Simulation summary

1. 4H-carborundum, C-site F (F_{C}), 4H, C(k) site, q = +2, S = 1/2, approx. Cs symmetry: PBEsol on HSE06 geometries (remark: this charge is never the stable one) total net spin on carbon atoms 0.23 electrons, total net spin on fluorine atoms 0.11 electrons, total net spin on silicon atoms 0.66 electrons
2. elemental silicon, Sb–C defect pair (Sb_{Si}–C_{Si}), S = 1/2 center, net charge 0, symmetry ~C3v: r²SCAN on HSE06 geometries total net spin on carbon atoms 0.30 electrons, total net spin on antimony atoms 0.13 electrons, total net spin on silicon atoms 0.57 electrons
3. alpha-quartz silicon dioxide (#154), C–C defect pair (C_{Si}–C_{Si}), charge state +1, total spin 1/2, approximate point group C1: DD-PBE0 on HSE06 geometries total net spin on carbon atoms 0.00 electrons, total net spin on oxygen atoms 1.00 electrons, total net spin on silicon atoms 0.00 electrons
4. β-Si3N4 (P63/m), C on N's site next to a vacancy of N, charge -1, spin 1/2, on the N site with 3 Si at a mean 1.73 Å and the N site with 3 Si at a mean 1.74 Å, about Cs symmetry: DD-PBE0 on HSE06 geometries total net spin on carbon atoms 0.01 electrons, total net spin on nitrogen atoms 0.29 electrons, total net spin on silicon atoms 0.70 electrons